Simulation summary

compound	space group	functional	result
K2TlTaS4	I-42m	HSE06	calculated smallest valence-to-conduction band separation at the same k-point 3.47 eV
LuCo2PH	Cmcm, #63	r2SCAN	mean atomic volume 11 Å^3/atom
Al2CO (aluminium monoxycarbide)	Pmc21, #26	G0W0 with spin-orbit coupling	calculated bandgap 4.2 eV
Sr2OsO5	C2/c, #15	r2SCAN	mean atomic volume 14 Å^3/atom
Sc6Sn2B3	I4/mmm, #139	r2SCAN	shear modulus μ 36 GPa; Young's modulus E 95 GPa
TlCuTe	P4/nmm, #129	PBE	net spin moment 0.0 μ_B/atom
K3Pt10Ge6	Immm, #71	r2SCAN	net spin moment 0.0 μ_B/atom
SrAlSbTe4	Ama2, #40	r2SCAN	D_calc 4.85 g/cm³; signed distance to the hull of all other phases (positive above) 73 meV/atom; E_coh 3.20 eV per atom